Simulation summary

CaAg2 in Imma
functional: r²SCAN + Boltzmann transport
remark: this method missed its lab check
phonon-limited electrical resistivity along a at 295 K: 5.65 μΩ·cm
electron-phonon resistivity at 295 K along [010]: 10.4 μΩ·cm
ρ_c(295 K), phonon-limited: 7.89 μΩ·cm
orientationally averaged phonon-limited resistivity at 295 K: 7.51 μΩ·cm

amorphous In-Ga-Zn oxide (In:Ga:Zn = 1:1:2), In atom (bonded to 5 O; 2.83 Å from the defect) at interstitial H (charge -1; as a hydroxyl; nearest metals Zn at 2.4 Å, Zn at 2.5 Å, Zn at 2.6 Å, Zn at 2.7 Å and In at 2.8 Å)
functional: HSE06 on r²SCAN geometries
remark: such values missed their lab check, which had only other elements; a learned potential made the glass; it may ionize in a larger cell; metals trap two of the electrons, and in HSE06 such forms are almost never as stable as charge +1
indium-115 quadrupolar coupling C_Q: -192 MHz

a-InGaZnO4 slab with a surface OH concentration of 6.9 per nm², reaction O-H* + ZrCl4 → O-ZrCl3* + HCl (first ligand exchange), 1.16 nm² supercell
functional: RPBE//r²SCAN+rVV10
remark: not checked against measurements; one patch of a glass that a learned potential made
reaction energy from separated reactants to separated products at the most favorable site found: -0.31 eV

the reaction SiH2Cl2* → SiH2Cl* + Cl* on Si-terminated tetragonal WSi2(112) precovered with 4.8 CH3 per nm², 1.24 nm² cell
functional: harmonic transition-state theory on rev-vdW-DF2
remark: this method missed its lab check on clean surfaces' barriers; the surface itself rearranges; the layer rearranges into a higher form than its reference, and a lower one may exist; the barrier may be too high, as the path starts above the reactants' lowest state
log₁₀(k_−1/s⁻¹), reverse step, per site with θ = 1 for each reacting adsorbate, T = 300 °C: 2.9

cubic In2O3, aluminum-zinc pair (Al_In–Zn_In), charge 0, spin 1/2, on the In site with 6 O at a mean 2.18 Å and the In site with 6 O at a mean 2.19 Å, about C1 symmetry, nucleus: In with 6 O at 2.13 to 2.27 Å, 4.89 Å from the atom with the most spin
functional: PBEsol on HSE06 geometries
remark: a lower, rearranged state exists; the sign means little, as η is near 1
quadrupolar coupling constant C_Q of ¹¹⁵In: -93.6 MHz

Cu2O in Pn-3m, nitrogen hopping between interstitial positions, path: the lowest for long-range travel, charge +1
functional: hybrid DFT (HSE06)
remark: a rival form or path lies close; the supercell may bias an open shell's anisotropy; not checked against measurements
strain derivative of the migration barrier for biaxial strain in the (001) plane (tensile positive), minimum over orientations: -15 meV/%
dE_m/dε for in-plane biaxial strain, (001) plane (ε > 0 in tension, max. over orientations): 54 meV/%
minimum strain derivative of the migration barrier over orientations, uniaxial stress along [110] (tensile strain positive): -33 meV/%
maximum strain derivative of the migration barrier over orientations, uniaxial stress along [110] (tensile strain positive): 50 meV/%

PtSSe/GaS (top/bottom) heterobilayer, AbbA CbA, PtSSe layer sequence Se-Pt-S from below, stacking sequence read from the bottom up, capital letters denote anions, lattice-matched by strain
functional: rev-vdW-DF2
remark: not checked against measurements
potential step (top vacuum minus bottom vacuum): -848.9 mV
interlayer shear frequency ω_S in the rigid-layer model: 15.7 cm-1
out-of-plane rigid-layer mode frequency: 25.1 cm-1

elementary step H2O(ads) + Cl(ads) → HCl(ads) + OH(ads) on η2-CuAl(001) (Al/Cu termination, axes b < c < a)
functional: RPBE//rev-vdW-DF2
remark: not checked against measurements
reaction energy at infinite separation of the adsorbed species: 0.88 eV